| Compound | Symmetry | Case | Method | Remark | Work function Φ [eV] |
|---|---|---|---|---|---|
| Fe2Pd3Ni | - | (100) film, ~12 Å slab cut parallel to {112} of the tetragonal parent structure, with Co occupying the outermost Fe sites | r2SCAN | doubtful: the cell isn't fully relaxed | 4.41 |
| Ni2B (dinickel boride) | Pnma | (001) surface plane, film thickness 9.3 Å | r2SCAN | - | 4.82 |
| SmRuGe | P4/nmm | (100) surface plane, film thickness 8.5 Å | PBEsol | - | 3.46 |
| PtSbSe | Pmn21 | (010) surface, 15.5 Å film | HSEsol | doubtful | 4.40 |
| TiMoN | I41md | (110) surface plane, film thickness 4.4 Å | r²SCAN+rVV10 | - | 3.71 |
| La3Cr2N6 | I4/mmm | (101) surface plane, film thickness 11.2 Å | HISS | doubtful: this k-mesh is coarse for a metal | 4.10 |
| Ta2BP | P63/mmc | (11-20) surface plane, film thickness 6.6 Å | PBEsol | - | 4.42 |
| Cu3Au-type Pt3Sn | - | (111) surface plane, film thickness 4.6 Å | mTASK | - | 4.76 |
| TaVCrC2 | R3m | (11-20) surface plane, film thickness 8.9 Å | r2SCAN | doubtful | 3.90 |
| Sr3Pd2Ge4 | C2/m | (110) surface plane, film thickness 7.8 Å | HSE06 | - | 3.35 |
| MoRh3Zn2 | P4/mmm | (101) surface, 8.2 Å film | r2SCAN | - | 4.30 |
| ScAuIn | P63/mmc | (10-10) surface plane, film thickness 16.5 Å | SOGGA | - | 3.12 |
| In6N3PAs2 | P31m | (10-10) surface plane, film thickness 17.3 Å | LDA | - | 4.66 |
| ZrNb2MoN4 | P3m1 | (11-20) surface, 4.5 Å film | PBEsol | - | 3.91 |
| In2GeSTe2 | I4mm | (110) surface plane, film thickness 11.8 Å | rev-vdW-DF2 | doubtful | 4.38 |
| Zr2TaSe6 | - | sheet | LDA | - | 5.25 |